Within vdW-DF-cx, Rh7Ir2 (space group P-3m1, #164) is found to have a net magnetic moment μ of 0.00 μ_B/atom.

Within anisotropic Eliashberg theory in r2SCAN, CaPdIn4 (space group Cmcm, #63) is found to have a superconducting transition temperature from anisotropic Eliashberg theory in r2SCAN, including any correction for spin-orbit coupling of 0.1 K.

Within rev-vdW-DF2, NaBi3O4Cl2 (space group Amm2, #38) is found to have a ΔEf of -1.50 eV per atom.

Within a calculation of effective masses (r2SCAN on HSE06+D3's structure, without spin-orbit coupling), In2Te5 (space group C2/c) is found to have a conduction-band density of states effective mass of 0.80 m_e, a m*_DOS,h of 1.50 m_e, an average effective mass of holes of 0.55 m_e, a smallest vertical gap to the next band up among states near the conduction band edge of 0.00 eV, a lightest principal electron mass of 0.47 m_e and a largest principal value of the conduction-band effective mass tensor of 1.68 m_e.

Within AMSET without the carriers' screening of phonons (r2SCAN's bands fitted to HSE06's, with spin-orbit coupling), AgZnGaS3 (space group C222) (temperature: 300, bands: hse06, carriers: holes, doping: 19) is found to have a Seebeck coefficient calculated with AMSET at 300 K and a hole concentration of 10¹⁹ cm⁻³ of 347 μV/K, an AMSET power factor S²σ at optimal hole doping at 300 K of 6.15 μW/(cm K²), a p-type PF_max (AMSET, best axis, 300 K) of 6.8 μW/(cm K²) and a thermoelectric power factor (PF) anisotropy ratio, best/worst axis, with hole doping optimized for the best axis (AMSET, T = 300 K) of 1.2.

Within r²SCAN, a (10-12)-oriented surface of Nb2SnC MAX phase is found to have a vacuum work function of 3.67 eV.

Ca3LaCr2Ti2O12 (space group P1) was studied in r2SCAN+U, where its atomic volume equals 11.2 A^3/atom.

CaPdIn (space group Pnma, #62) was studied in r2SCAN, from the optical spectrum, where its plasma frequency ωp of the free electrons equals 4.36 eV.